DFT results

Q: What does r²SCAN molecular dynamics give for the recoil ejection of F from the surface of initially bare TiN(100), then modified (N replaced by 3 F: 1.4 per nm²) (kick along the outward normal to the F atom, which has 1 F-Ti bond to the surface and is outermost, 0.71 nm² cell at 0 K) (remark: not checked against measurements; the fragment may still share charge with the slab where its flight was stopped)?
A: The residual outward E_k of escaped F (est., E_recoil = 6.491 eV) is 0.23 eV.

Task: estimate the r²SCAN molecular dynamics result for the recoil ejection of F from the surface of fluorinated monoclinic ZrO2(001), with 7.5 bridging F per nm² (kick along the outward normal to the F atom, which has 2 F-Zr bonds to the surface and is outermost, 1.07 nm² cell at 0 K) (remark: not checked against measurements).
Answer: residual outward E_k of escaped F (est., E_recoil = 10.14 eV) 2.28 eV